DFT results

Within r2SCAN+rVV10, RbSr2BiO5 (Immm) is found to have a magnetic moment of 0.00 μB/atom.

LaPdSn3 (Cmmm, No. 65) was studied in r²SCAN, where its magnetic moment equals 0.00 μB/atom.

Within r²SCAN, NbReSi (P-62m, No. 189) is found to have a magnetic moment of 0.00 μB/atom.

B1 MgS was studied in r²SCAN, where its magnetic moment equals 0.00 μB/atom.

MgTi3N (Pm-3m, No. 221) was studied in r²SCAN, where its magnetic moment equals 0.00 μB/atom.

Within r²SCAN, Li2Er2B2SeO10 (P21/c, No. 14) (remark: 4f moments left out) is found to have a magnetic moment of 0.00 μB/atom.

Within r2SCAN+rVV10, beta-Ag2Te (P21/c) is found to have a magnetic moment of 0.00 μB/atom.

Ba7Mo4O19 (C2/m, No. 12) was studied in HSE, where its magnetic moment equals 0.00 μB/atom.

Cu2NiTeO6 (Ibca) was studied in r2SCAN+U, where its magnetic moment equals 0.00 μB/atom.

Gd2Ni2O5 (C2/c, No. 15) was studied in r²SCAN, where its magnetic moment equals 0.00 μB/atom.

Within r²SCAN, CdHfN2 (P3m1, No. 156) is found to have a magnetic moment of 0.00 μB/atom.

stannite Cu2CdGeSe4 (I-42m, No. 121) was studied in HSE, where its magnetic moment equals 0.00 μB/atom.

Within r²SCAN, Ti3O (P-31c, No. 163) is found to have a magnetic moment of 0.00 μB/atom.

Within r2SCAN+rVV10, BiScO3 (C2/c, No. 15) is found to have a magnetic moment of 0.00 μB/atom.

Ta5B6 (Cmmm, No. 65) was studied in r²SCAN, where its magnetic moment equals 0.00 μB/atom.

Pr2OS2 (P21/c, No. 14) was studied in r2SCAN+rVV10 (remark: 4f moments left out), where its magnetic moment equals 0.00 μB/atom.

Within r2SCAN+rVV10, Er3CuGeS7 (P63, No. 173) (remark: 4f moments left out) is found to have a magnetic moment of 0.00 μB/atom.

Ta5W (C2/m, No. 12) was studied in r2SCAN+rVV10, where its magnetic moment equals 0.00 μB/atom.

orthorhombic LaGaO3 was studied in HSE, where its magnetic moment equals 0.00 μB/atom.

La2SnSe (R-3m) was studied in HSE, where its magnetic moment equals 0.00 μB/atom.

Li6Sb2As (P-62m, No. 189) was studied in r²SCAN, where its magnetic moment equals 0.00 μB/atom.

KScP4O12 (C2/c, No. 15) was studied in r2SCAN+rVV10, where its magnetic moment equals 0.00 μB/atom.

Sc5TeS5 (C2/m, No. 12) was studied in r²SCAN, where its magnetic moment equals 0.00 μB/atom.

TmNi6Si4 (P-6m2, No. 187) was studied in r²SCAN (remark: 4f moments left out), where its magnetic moment equals 0.00 μB/atom.

Within r²SCAN, Gd2Cu2Sn (P4/mbm) is found to have a magnetic moment of 3.11 μB/atom.

Within r²SCAN, Co2VSi (Fm-3m, No. 225) is found to have a magnetic moment of 0.75 μB/atom.

Within r²SCAN, Y2FeC2 (Pnma, No. 62) is found to have a magnetic moment of 0.13 μB/atom.

Within r2SCAN+rVV10, ZnGa2TeS3 (P2/m) is found to have a magnetic moment of 0.00 μB/atom.

Within r2SCAN+rVV10, Tb6DyTe8 (Fm-3m, No. 225) (remark: 4f moments left out) is found to have a magnetic moment of 0.00 μB/atom.

Within r²SCAN, ZrTi2Sb (Cmcm, No. 63) is found to have a magnetic moment of 0.00 μB/atom.

Within r²SCAN, PrTi2Ir2 (I4/mmm, No. 139) (remark: 4f moments left out) is found to have a magnetic moment of 0.00 μB/atom.

Li2CaGeO4 (I-42m, No. 121) was studied in HSE, where its magnetic moment equals 0.00 μB/atom.